Simulation summary

[rev-vdW-DF2 on r²SCAN+rVV10 geometries] single In atom on freestanding 1H-WSe2 monolayer with two adjacent Se column vacancies (four Se atoms missing) (remark: the same calculation in r2SCAN+rVV10 missed its lab check): most favourable site energy, adatom on the perfect sheet taken as zero = -1.43 eV
[HSE06+rVV10 on r²SCAN+rVV10 geometries] isolated Ca atom on defective free-standing ML 1H-MoSe2 (one V_Se, upper Se sublayer) (remark: the same calculation in r2SCAN+rVV10 missed its lab check): most favourable site energy, adatom on the perfect sheet taken as zero = -2.84 eV, transition-state energy for passing through the sheet, relative to an adatom on the pristine sheet = 2.53 eV